Simulation summary

Crystal	Symmetry	Functional	Result
Sc3SeS3	#214	r²SCAN+rVV10	cell volume per atom 20.9 Å^3/atom
W13Mo3(001) surface	#38	DFT (r2SCAN)	surface energy γ 3.43 J m⁻²